At the transition-state theory on RPBE with r2SCAN+rVV10's prefactor level, a single Ti adatom at an A step (with a square microfacet) of Al(111) (remark: the same calculation in r2SCAN+rVV10 missed its lab check on barriers; the adatom is metastable, as it's lower once it enters or rearranges the surface) shows a rate per path of hopping along the step's foot (25 °C) of 6.6e+06 s⁻¹, a rate per path of hopping along the step's foot (100 °C) of 9.6e+07 s⁻¹, a rate per path of hopping along the step's foot (250 °C) of 2.1e+09 s⁻¹ and a rate per path of hopping along the step's foot (400 °C) of 1.1e+10 s⁻¹.